Computed values

## Al4 Co1 Ni3 (C2/m), platinum dopant on a cobalt site, sublattice concentration 1/4
DFT (PBEsol) results
lattice parameter a: 5.722 Å
unit cell dimension b: 11.56 Å
c-axis lattice parameter: 2.861 Å
average distance from the dopant site to its 8 nearest neighbors: 2.558 Å
ΔV/V (per-atom volumes): 1.753 %

## NbVS5 (P21/m), sheet, 1 layer
PET-OMat-S (machine-learned potential) results
remark: doubtful: it includes the strain energy of another functional's geometry
enthalpy of formation: -0.83 eV/atom

## Co3PtPd (R3m)
optPBE-vdW results
magnetization M: 1.16 μB per atom

## ferroelectric LiNbO3 (R3c), Pt substituting for Nb, 1 in 8
r2SCAN meta-GGA results
energy of substitution: 9.81 eV

## Al8Si (I4/mmm), Tl substituting for Al (next to 10 Al and 2 Si), 1 in 64
DFT (PBEsol) results
energy of substitution: 1.27 eV

## In3 Ir2 Sc3 (P-62m), neutral indium monovacancy, 24-atom simulation cell
MS-PBEl results
DOS within ~0.4 eV of E<sub>F</sub>: 0.612 states/eV per atom

## Bi2 F12 Mg1 (P-1), two-dimensional (2D) nanosheet, 1 layer thick
rVV10 results
cleaving energy: 0.30 J/m^2

## (110)-oriented Ir1 Rh1 surface (Pmmn), 6.6 Å thick
r2SCAN meta-GGA results
⟨d<sub>NN</sub>⟩: 2.641 Å
vertical distance between the film's topmost and bottommost nuclei: 4.339 Å
smallest interatomic separation: 2.630 Å

## (100)-oriented Bi2 In3 Sr2 surface (C2/m), 11.2 Å thick
DFT (PBEsol) results
DOS within ~0.2 eV of E<sub>F</sub>: 0.522 states/eV per atom

## (001)-oriented Au2 Nb1 surface (Cmcm), 12.0 Å thick
HSE06 hybrid DFT results
DOS within ~0.2 eV of E<sub>F</sub>: 0.384 states/eV per atom

## Al1 Ni1 Ta4 (P4/mcc)
r2SCAN meta-GGA results
lattice parameter a: 6.293 Å
c-axis lattice parameter: 4.953 Å

## Ba1 Gd2 O4 (Fd-3m), neutral barium monovacancy, 28-atom simulation cell
PBEsol+U results
total spin magnetic moment of the cell: 54 μB
maximum spin magnetic moment on a single atom: 6.846 μB

## Ge6 S1 Te5 (P1)
DFT (PBEsol) results
lattice parameter a: 4.104 Å
unit cell dimension b: 7.343 Å
c-axis lattice parameter: 10.84 Å

## Cd1 S2 Te1 Zn2 (Imm2), phosphorus dopant on a tellurium site, sublattice concentration 1/5
DFT (PBEsol) results
remark: doubtful: it relaxed to a cell whose proportions differ from the given one's by over 8%
total spin magnetic moment of the cell: 0.192 μB
maximum spin magnetic moment on a single atom: 0.041 μB

## Au1 Cu3 (I4/mmm), neutral gold monovacancy, 32-atom simulation cell, Cu-rich chemical potentials
r2SCAN meta-GGA results
energy of formation: 1.48 eV

## Ir
LDA (VWN) results
DOS within ~0.4 eV of E<sub>F</sub>: 0.896 states/eV per atom

## Mg5Sc3 (Cmmm), Nb substituting for Sc (14-fold site), 1 in 12
r2SCAN meta-GGA results
DOS within ~0.4 eV of E<sub>F</sub>: 0.774 states/eV per atom

## Sc2IrBiO8 (Cmmm), neutral F interstitial, 24-atom cell
DFT (PBEsol) results
remark: not the ground state; doubtful: the moment doesn't fit the electron count, so bands are partly filled on this k-mesh
DOS within ~0.4 eV of E<sub>F</sub>: 0.291 states/eV per atom
spin polarisation of the electronic states near the Fermi level: 18.63 %
total spin magnetic moment of the cell: 2.858 μB
maximum spin magnetic moment on a single atom: 0.592 μB

## Al1 Cu2 Se4 Zn1 (I-42m), neutral zinc monovacancy, 32-atom simulation cell
GAM results
DOS within ~0.4 eV of E<sub>F</sub>: 0.593 states/eV per atom

## Ca4 N1 Sn2 (I4<sub>1</sub>/amd)
PET-OMAD-S (machine-learned potential) results
remark: doubtful: the cell is unstable against strain in DFT
elastic stiffness constant C<sub>11</sub>: 94.61 GPa
elastic stiffness constant C<sub>12</sub>: 24.20 GPa
elastic stiffness constant C<sub>13</sub>: 28.68 GPa
elastic stiffness constant C<sub>33</sub>: 75.96 GPa
elastic stiffness constant C<sub>44</sub>: -58.00 GPa

## Mn1 Ni6 Ta1 (P4/mmm)
DFT-LDA results
DOS within ~0.4 eV of E<sub>F</sub>: 0.577 states/eV per atom
spin polarisation of the electronic states near the Fermi level: 29.17 %
maximum spin magnetic moment on a single atom: 3.330 μB

## Co1 Pd4 (C2/m)
DFT (PBEsol) results
remark: doubtful: it relaxed to a cell whose proportions differ from the given one's by over 8%
magnetization M: 0.61 μB per atom

## (0001)-oriented Au3 Sn3 Zn1 surface (R-3), 11.5 Å thick
r2SCAN meta-GGA results
surface energy γ: 0.33 J/m^2

## (100)-oriented In1 Sn2 Y2 surface (P4/mbm), 15.4 Å thick
DFT (PBEsol) results
computed E<sub>gap</sub>: 0.00 eV

## Nb1 Ta10, (001)-oriented slab, around 7 Å thick, {510} surface in the parent cubic setting
r2SCAN meta-GGA results
work function φ: 3.84 eV

## (100)-oriented B2 Co2 Gd1 surface (I4/mmm), 8.8 Å thick
r2SCAN meta-GGA results
remark: doubtful
work function φ: 4.30 eV

## B2 Fe6 Si1 (Immm), neutral iron monovacancy (3-fold site), 36-atom simulation cell
DFT (PBEsol) results
DOS within ~0.4 eV of E<sub>F</sub>: 0.988 states/eV per atom
spin polarisation of the electronic states near the Fermi level: -16.28 %
total spin magnetic moment of the cell: 32.71 μB
maximum spin magnetic moment on a single atom: 1.789 μB

## (101)-oriented Pt4 Ta1 surface (I4/m), 13.3 Å thick
HSE06 hybrid DFT results
remark: doubtful: it includes the strain energy of another functional's geometry
surface energy γ: 2.27 J/m^2

## CsKIn2F6 (R3)
DFT (PBEsol) results
enthalpy of formation: -2.47 eV/atom

## Li1 O2 Sb1 (P2<sub>1</sub>/m)
DFT (PBEsol) results
lattice parameter a: 5.084 Å
unit cell dimension b: 4.036 Å
c-axis lattice parameter: 6.146 Å
ρ: 4.645 g/cc
⟨d<sub>NN</sub>⟩: 1.928 Å
lattice angle β of the conventional cell: 114.4 deg

## Be2 Li1 Na1 P2 (P-3m1), neutral antisite sodium on the lithium sublattice, 54-atom cell, chemical potentials of the pure elements
r2SCAN meta-GGA results
energy of formation: 0.41 eV

## (11-20)-oriented Ag1 F2 Ni1 surface (R-3m), 8.7 Å thick
r2SCAN meta-GGA results
magnetization M: 0.47 μB per atom